| formula | symmetry | case | method | remark | result |
|---|---|---|---|---|---|
| niobium oxydiiodide | C2 | (100) surface, top layer I, then I and Nb$_{2}$O$_{2}$ | r2SCAN+rVV10 | - | surface energy γ 0.1 J/m2 |
| scandium ruthenium silicide Sc$_{2}$RuSi$_{2}$ | C2/m | (20$\bar{1}$) surface, top layer Sc, then Si | r2SCAN | - | isotropic part of the surface stress tensor (positive for tension) 0.6 N/m |
| K2SrCu(NO2)6 | Fmmm | (010) surface, ending in N over K2O4, from the bulk band edges | HSE06 | - | ionization energy 6.3 eV |
| Cu2MgSiS4 | Pmn21 | Cu on Mg's site | DD-RSH-CAM | - | ε(+1/0) − E$_{v}$ 0.49 eV; donor ionization energy (+1/0) 3.33 eV; acceptor ionization energy (0/-1) 1.24 eV; E$_{c}$ − ε(0/-1) 2.59 eV |
| β-zirconium nitride bromide | - | vacant nitrogen site (Va$_\text{N}$) | r2SCAN+rVV10 with HSE06 band edges | further charges may be stable | ε(+3/+2) − E$_{v}$ 0.34 eV; E$_{c}$ − ε(+3/+2) 2.03 eV; ε(+2/+1) − E$_{v}$ 0.85 eV; E$_{c}$ − ε(+2/+1) 1.52 eV |
| MgGa2SnAs4 | I-42m | Al on Mg's site, in the growth that favours it most | r2SCAN+rVV10 with HSE06 band edges | - | E$_{form}$ (E$_{F}$ at midgap) -0.05 eV |
| calcium arsenide Ca$_{2}$As | I4/mmm | (001) surface, top layer Ca, then As | r2SCAN+rVV10 | - | surface energy γ 0.8 J/m2 |
| indium aluminum antimonide In$_{2}$AlSb$_{3}$ | I$\bar{4}$m2 | (100) surface, top layer In$_{2}$AlSb$_{3}$, then In$_{2}$AlSb$_{3}$, from the bulk band edges | r2SCAN+rVV10 | - | electron affinity 4.1 eV |
| AlCsH$_{8}$N$_{4}$ | P4/n | (100) surface, top layer H, then NH | r2SCAN+rVV10 | - | theoretical band gap at the surface 3.57 eV |
| InNZr$_{2}$ MAX phase | - | silicon dissolved at low concentration | r2SCAN | it replaces In; with a chemical potential of -0.57 eV for the replaced atom | solution energy referenced to the solute's elemental chemical potential -0.14 eV |
| zincblende cadmium(II) telluride | - | bromine hopping between interstitial positions, charge state -1 | HSE06 | this method missed its lab check | E$_{m}$ (3D) 0.74 eV |
| Sr2MgMoO6 | I4/m | Nb on Mo's site | r2SCAN with HSE06 band edges | - | emission linewidth at 300 K for electron capture by the 0 charge state 0.63 eV |
| SrMg2Sb2 | P-3m1 | La on Sr's site, in the growth that favours it most | r2SCAN+rVV10 with HSE06 band edges | - | E$_{form}$ (E$_{F}$ at midgap) -0.36 eV |
| O$_{9}$Ta$_{2}$Te$_{2}$ | P2$_{1}$/c | interstitial hydrogen atom (H$_\text{i}$), in the growth environment that most promotes this defect | r2SCAN with HSE06 band edges | further charges may be stable | formation energy (charge +1, Fermi level at VBM) -2.29 eV; formation energy (charge -1, Fermi level at VBM) 4.89 eV |
| sodium hexafluoroscandate | P2$_{1}$/c | sulfur replacing fluorine (S$_\text{F}$), Wyckoff 4e, x = 0.25, y = 0.71, z = 0.42 | r2SCAN with HSE06 band edges | further charges may be stable | spectral width of the emission at T = 300 K (h⁺ capture, initial q = -1) 0.78 eV |
| AuGeP | C2 | (110) surface, ending in Ge over Au | r2SCAN | - | workfunction 4.3 eV |